First-principles data

Compound; Space group; Theory; Optical absorption edge at 1 μm⁻¹ (direct transitions only) [eV]; Computed optical absorption onset relative to Eg [eV]; Optical absorption edge at 10 μm⁻¹ (direct transitions only) [eV]; α at 589 nm (direct transitions only) [per μm]; η_max of an ideal 0.5 μm thick solar cell (direct transitions only) [%]
C6H5FN2O; #14; r²SCAN+rVV10 shifted to the HSE06 gap; 3.77; 0.05; 3.81; 0.00; 0.3